First-principles data

MnMoAs2Cl2 in Cm, +0.8% biaxial strain in the (001) plane by rev-vdW-DF2 -> magnetic moment 0.37 Bohr magnetons per atom
WCo$_{3}$PtFe$_{3}$ in P$\bar{4}$m2, no. 115 by DFT (PBEsol) -> magnetic moment 1.14 Bohr magnetons per atom
Fe$_{7}$Si$_{4}$ in P$\bar{6}$m2, no. 187 by DFT (PBE) -> magnetic moment 0.99 Bohr magnetons per atom
Mn$_{2}$NiO$_{3}$ in P$\bar{3}$m1, no. 164, -2.4% uniaxial strain along [0001], other dimensions held by DFT (PBEsol) (remark: doubtful: the cells may differ in a second way, such as a distortion that only some of them made, so their differences needn't come from the stated change) -> magnetic moment 1.56 Bohr magnetons per atom
RuCo3Si4 in R3 by LAK -> magnetic moment 0.37 Bohr magnetons per atom
Mn$_{5}$NiSnGe in Amm2, no. 38, -1% uniaxial strain along [001] by r2SCAN meta-GGA -> magnetic moment 1.90 Bohr magnetons per atom
CrWN$_{2}$ in P$\bar{6}$m2, no. 187, -1.5% biaxial strain in the (0001) plane, other dimensions held by revPBE -> magnetic moment 0.20 Bohr magnetons per atom
TiMo$_{2}$NbO$_{8}$ in C2/m, no. 12 by HSE03 (remark: not the ground state) -> magnetic moment 0.39 Bohr magnetons per atom
LiMgMnF$_{6}$ in C2/c, no. 15 by PBE+U -> magnetic moment 0.44 Bohr magnetons per atom
Ba2Fe2OS2F2 in I4/mmm by DFT (PBE) -> magnetic moment 0.84 Bohr magnetons per atom
Mn$_{2}$AuAl in Pmmm, no. 47, +1.5% biaxial strain in the (001) plane, other dimensions held by DFT-LDA -> magnetic moment 1.44 Bohr magnetons per atom
Mn$_{2}$Fe$_{3}$Pt$_{3}$ in Pmm2, no. 25, on the lattice of Mn2Fe3Co3 by DFT-LDA -> magnetic moment 0.00 Bohr magnetons per atom